{"compound": "decomposition of surface-bound CH3CH2I to surface-bound CH2CH2I and H on Mo(110) with 8.9 coadsorbed Cl atoms per nm²", "system": "lateral cell area: 1.12 nm²", "method": "harmonic transition-state theory on RPBE//rev-vdW-DF2", "remark": "the barrier may be too high, as the path starts above the reactants' lowest state; the layer rearranges into a higher form than its reference, and a lower one may exist", "log₁₀ of the reaction probability per gas-surface collision at 300 °C, without blocking by the layer": -27.9}